First-principles data

Calculations on BH3* → BH2* + H* on Mo(110) precovered with 6.2 Br/nm² (in-plane cell area 1.12 nm²) with optB88-vdW//rev-vdW-DF2 (remark: the same calculation in rev-vdW-DF2 missed its lab check on clean surfaces' barriers) yield an activation barrier from the adsorbed reactant of 0.24 eV, a reverse activation barrier from the separately adsorbed products of 0.48 eV and an energy of the transition state less that on the clean surface, both relative to the gas of 0.46 eV.
With r2SCAN+rVV10//rev-vdW-DF2, we obtain for the reaction Ru(Me-amd)* → Ru* + Me-amd* on Ru(10-11) (Me-amd: N,N'-dimethylacetamidinate) (remark: the same calculation in rev-vdW-DF2 missed its lab check) an activation barrier from the adsorbed reactant of 0.54 eV.